When BaCaTiZrO6 (space group F-43m) is calculated with r2SCAN (remark: doubtful), the hole mass (harmonic mean over directions) is 1.245 m_e.
When cubic Rb$_2$ScAgBr$_6$ (space group Fm$\bar{3}$m) (+3% equibiaxial strain in (111)) is calculated with PET-OMat-S (machine-learned potential), the energy relative to the unstrained cell is 5.547 meV/atom and the mean in-plane stress, positive in tension is 0.835 GPa.